Within DD-r2SCAN, Hg_Ga in β-gallium oxide (C2/m) (most stable geometry for each charge state) (remark: not checked against measurements) is found to have a lowest principal value of the elastic dipole (positive if it expands the crystal) (charge -1, Fermi level at the valence band top) of 14.1 eV, a middle principal value of the elastic dipole (positive if it expands the crystal) (charge -1, Fermi level at the valence band top) of 15.8 eV and a highest principal value of the elastic dipole (positive if it expands the crystal) (charge -1, Fermi level at the valence band top) of 20.6 eV.